First-principles data

crystal, space group, system, functional, remark, result
monoclinic ZrO2, -, "Ti(Zr)-La(Zr), charge -2, spin 1/2, about C1 symmetry, nucleus: Zr with 7 O at 2.06 to 2.23 Å, 3.27 Å from the atom with the most spin", DD-PBE0 on HSE06 geometries, -, atomic spin population (Voronoi partitioning) 0.000 electrons
"one NO molecule on free-standing nanoporous graphene (one C6 ring removed, 6 edge atoms each passivated by one H)", -, -, transition-state theory on r2SCAN+rVV10, "not checked against measurements; a lower site may be missing; rough, by a factor of ten or more; no tunnelling", "log10 of the through-sheet barrier-crossing rate (s⁻¹ per pore, from the gas phase at 1 bar, 25 °C) -17.1; log10 of the pre-exponential factor in s⁻¹ for permeation per pore from the gas at 1 bar and 25 °C 4.1; log10 of the through-sheet barrier-crossing rate (s⁻¹ per pore, from the gas phase at 1 bar, 400 °C) -4.9; log10 of the pre-exponential factor in s⁻¹ for permeation per pore from the gas at 1 bar and 400 °C 4.4"
the reaction AlH3(N(CH3)3)* → AlH3* + N(CH3)3* on Al/Sc-terminated Al3Sc(111) precovered with 2.5 (MeCp) per nm², -, 2.03 nm² cell, r2SCAN+rVV10//rev-vdW-DF2, "the same calculation in rev-vdW-DF2 missed its lab check on clean surfaces' barriers; the surface itself rearranges; the layer rearranges into a higher form than its reference, and a lower one may exist; it may split as it lands; may include a further rebuilding of the surface", reaction barrier measured from the adsorbed reactant 0.58 eV
bare monoclinic HfO2(-111), -, "band of the Hf-N stretch of N bonded to two C and Hf (mixed with the torsion of CH3 bonded to N; one mode per cell) at the reacting site after the step SiMe2(NMe2)2 → SiMe2(NMe2)* + NMe2*, 1.3 nm² cell", PBEsol, the product may have lower forms, mean internuclear distance r of the bonds taking part in the stretch 2.080 Å
Al1 Os1, "Pm-3m, no. 221", "free-standing 0.48 nm diameter [100] nanowire, 4-atom Al2Os2 repeat unit, axial transport at 300 K", PBEsol on rescaled r2SCAN geometries, not checked against measurements, conductance in the ballistic limit 4.21 G₀; area-normalized ballistic conductance 1.82 ×10¹⁵ S/m²; ballistic conductance per area normalized to the bulk value 1.44; σ/σ_bulk (same constant τ) 1.04
"otherwise H-covered Si(001)-2×1, with its top layer of Ge", -, "band of the scissor of SiH2 bonded to two Ge (one mode per cell) at the reacting site before the step SiH2* → Si* + H2(g) (bridging the two atoms of one dimer (Ge and Ge)), A_cell = 2.4 nm²", PBEsol, "not checked against measurements; rough, from few k-points", "infrared band strength per cell, summed over the two in-plane axes 0.0 km/mol"
rhombohedral LaAlO3, R-3c, "Si on Al's site next to a vacancy of O, in its lowest form at each charge", r2SCAN, "rough, as the host's stress is far from linear; the pair may not be bound; not checked against measurements", "relaxation volume at charge +2, Fermi level at the top of the valence band -3.2 Å3; trace of the relaxation volume tensor for q = +2, EF at the CBM -5.1 Å3"
alpha-cristobalite SiO2 (101) surface carrying 4.9 × 10¹⁴ single silanols/cm², -, "band of the O-H stretch of weakly hydrogen-bonded OH bonded to Si (one mode per cell) at the reacting site after the step O-SiMe3* + Sn(NMe2)4 → O-Sn(NMe2)3* + SiMe3(NMe2) (earlier: SiMe3(NMe2) binds at O-H and loses NMe2 as HNMe2), A_cell = 1.6 nm²", rev-vdW-DF2, not checked against measurements; the product may have lower forms, absolute IR intensity A per cell (E-field perpendicular to the surface) 4.4 km/mol
amorphous InGaZnO4, -, "reaction In-O + NH3 → In-NH2 + H-O of one molecule with one In-O bond, at one 2.09 Å bond picked for a low transition state, with the attacked In bonded to 5 O, and the leaving O to 1 Zn and 2 In at angles of 93° and 132° to the bond", r2SCAN+rVV10, "barely checked against measurements; a learned potential made the glass; other bonds change too; probably about 0.2 eV too low, to judge by coupled cluster on molecules; the search is unsure in glasses with a metal; includes a lasting rearrangement of the glass; a higher saddle may lie on the way", reaction barrier measured from the free molecule and the empty glass 0.71 eV
amorphous-phase In2O3, -, "O atom (bonded to 4 In; 3.04 Å from the defect) (the lower in coupling of 2 such) at an O vacancy holding one H (charge +1; as H on metal; the missing O was bonded to 4 In; nearest metals In at 2.0 Å, In at 2.4 Å, In at 2.5 Å, In at 2.6 Å and In at 3.4 Å)", r2SCAN, such values missed their lab check; a learned potential made the glass, C_Q(¹⁷O) 1.10 MHz; quadrupolar asymmetry 0.64
Al1 N1, -, "N(i)-Y(Al), charge 0, spin 1/2, about Cs symmetry, nucleus: Y with 6 N at 2.16 to 2.86 Å, part of the defect, 2.28 Å from the atom with the most spin", DD-PBE0 on HSE06 geometries, -, atomic spin population (Voronoi partitioning) 0.046 electrons
amorphous In-Zn oxide (In:Zn = 1:5), -, "O atom (bonded to 1 In and 3 Zn; 2.70 Å from the defect) at an O vacancy (charge +2; the missing O was bonded to 4 Zn; nearest metals Zn at 2.1 Å, Zn at 2.4 Å, Zn at 2.5 Å, Zn at 3.1 Å and Zn at 3.2 Å)", LAK on r2SCAN geometries, such values missed their lab check; a learned potential made the glass; includes a lasting rearrangement of the glass, C_Q(¹⁷O) 2.86 MHz
4H-SiC, -, "vanadium substituting for Si paired with B substituting for Si, 4H polytype, charge -1, spin 1/2, on the hexagonal site of Si and the quasi-cubic site of Si, about C1 symmetry, nucleus: C with 1 B at 1.73 Å, 2 Si at 1.87 to 1.88 Å and 1 V at 1.95 Å, 1.95 Å from the atom with the most spin", r2SCAN on HSE06 geometries, in a test radical the isotropic part was over 25% off the all-electron value, ¹³C Fermi contact term a -17.3 MHz; ¹³C anisotropic hyperfine parameter b (A∥ = a + 2b) 1.61 MHz
clean Ru(0001), -, "Ru atom (bonded to H and 6 C, and to 3 Ru of the surface) of intact adsorbed RuCp2, at a coverage of 0.99/nm²", r2SCAN+rVV10, "partly dissociated, with a bond stretched by over 18%", bond length d(Ru-H) 1.90 Å; shortest Ru–C bond 2.22 Å; largest bonded Ru–C distance 2.40 Å; shortest bond length Ru-Ru (to the surface) 2.61 Å; longest bond length Ru-Ru (to the surface) 2.62 Å; vertical distance above the highest heavy atom of the adsorbate-free surface 2.1 Å
β-Si3N4 (0001) surface without adsorbates, -, "surface N atom (bonded to 2 Si, and to C of the adsorbate; 0.3 Å below the adsorbate-free surface's top heavy atom) beside reacted dicobalt hexacarbonyl tert-butylacetylene (split into C12H9Co2O6 (on N and Si) and H (on N)), at a coverage of 0.67/nm²", r2SCAN ΔSCF on r2SCAN+rVV10 geometries, "its lab check passed, but had no case like this; the surface is metastable, as it has a lower form; other products may be lower", BE(N 1s) relative to E_vac of the surface prior to adsorption (single-line experimental calibration) 403.47 eV; XPS chemical shift of N 1s from the substrate component 0.83 eV; initial-state term of ΔEB(N 1s) relative to the substrate line 0.83 eV; final-state relaxation term in BE(N 1s) − BE(substrate N 1s) 0.00 eV
gaseous Mo(CF3)Cl5, -, name: pentachloro(trifluoromethyl)molybdenum, binary-encounter-Bethe (BEB) theory on G0W0 levels//ωB97X-D3(BJ), not checked against measurements, "kiz (Maxwellian, Te = 2 eV) 4.3e-16 m³/s; kiz (Maxwellian, Te = 3 eV) 4.2e-15 m³/s; kiz (Maxwellian, Te = 5 eV) 3.1e-14 m³/s; kiz (Maxwellian, Te = 10 eV) 1.7e-13 m³/s"